DFT results

Q: What does vdW-DF2 give for an Ir substitutional on vanadium (4-fold site) in β-V2O5 (1 of 8 replaced)?
A: The total spin moment m_s of the cell is 2 Bohr magnetons and the maximum atom-resolved spin moment is 0.889 Bohr magnetons.

Q: What does r²SCAN+rVV10 give for a Nb substitutional on Si in CuSiO3 (Pmma, no. 51) (x_Nb = 25%) (remark: not the ground state)?
A: The total spin moment m_s of the cell is 3 Bohr magnetons and the maximum atom-resolved spin moment is 0.560 Bohr magnetons.

Q: What does r2SCAN meta-GGA give for a neutral Sn monovacancy in SnSi11 (C222, no. 21) (supercell size: 48 atoms) (remark: doubtful)?
A: The total spin moment m_s of the cell is 0.250 Bohr magnetons and the maximum atom-resolved spin moment is 0.057 Bohr magnetons.

Q: What does mTASK give for Fe substituting for Ge in ScGeNbO6 (P42nm) (25% Fe)?
A: The total spin moment m_s of the cell is 4 Bohr magnetons and the maximum atom-resolved spin moment is 3.648 Bohr magnetons.

Task: estimate the PBEsol+U result for an Al substitutional on Cu in CuPbF6 (P-1, no. 2) (1 of 4 replaced).
Answer: total spin moment m_s of the cell 2 Bohr magnetons and maximum atom-resolved spin moment 0.768 Bohr magnetons

Task: estimate the HSE06 hybrid DFT result for Hg substituting for Al in BiAlO3 (P4mm) (1 in 8) (remark: doubtful).
Answer: total spin moment m_s of the cell 0.000 Bohr magnetons and maximum atom-resolved spin moment 0.000 Bohr magnetons

Q: What does DFT (PBEsol) give for a S substitutional on Se (5-fold site) in La4MnOSe6 (P63mc, no. 186) (1 of 12 replaced)?
A: The total spin moment m_s of the cell is 10 Bohr magnetons and the maximum atom-resolved spin moment is 4.179 Bohr magnetons.

Q: What does r2SCAN meta-GGA give for a neutral Cu interstitial in Ba2SrB2O6 (C2/m) (33-atom cell)?
A: The total spin moment m_s of the cell is 1 Bohr magnetons and the maximum atom-resolved spin moment is 0.047 Bohr magnetons.

Task: estimate the r²SCAN+rVV10 result for V substituting for Hg in cinnabar (HgS) (P3221) (1 in 12).
Answer: total spin moment m_s of the cell 3 Bohr magnetons and maximum atom-resolved spin moment 2.477 Bohr magnetons

Task: estimate the r2SCAN meta-GGA result for a Nb substitutional on Si in wurtzite-derived BeSiN2 (1 of 8 replaced).
Answer: total spin moment m_s of the cell 1 Bohr magnetons

Q: What does r2SCAN meta-GGA give for V substituting for Ta in Cs2TaClBr5 (I4mm) (1 in 4)?
A: The total spin moment m_s of the cell is 4 Bohr magnetons.

Q: What does r2SCAN meta-GGA give for Co substituting for Cu in NaCuZrS3 (Cmcm) (1 in 6)?
A: The total spin moment m_s of the cell is 2 Bohr magnetons and the maximum atom-resolved spin moment is 1.803 Bohr magnetons.